DFT results

Formula  Symmetry  Case  Method  Remark  log10 of the vacancy concentration per host atom required to trap 50% of the C at 100 °C  log10 of the vacancy concentration per host atom required to trap 50% of the C at 400 °C  log10 of the vacancy concentration per host atom required to trap 50% of the C at 800 °C
TiN  Fm-3m  one C atom captured by the Ti monovacancy  r2SCAN meta-GGA  not checked against measurements  -15.9  -8.7  -5.4
NbSi₂  P6₂22  one C atom captured by the Nb monovacancy  PBEsol on rescaled r2SCAN geometries  not checked against measurements  -12.8  -7.5  -5.1
TaN  P-62m  one C atom captured by the N monovacancy  PBEsol on rescaled r2SCAN geometries  not checked against measurements; the lowest interstitial has a host atom off its site, which may take a high barrier to reach; in the undisturbed crystal it would dissolve less, bind to vacancies much more strongly and perhaps move faster  -57.3  -31.5  -19.5